Computed values

(11-20)-oriented Ti2Pt2GeSi surface (R3m), 8.3 Å thick film; r2SCAN (remark: doubtful: it includes the strain energy of another functional's geometry); surface formation energy: 2.20 J/m^2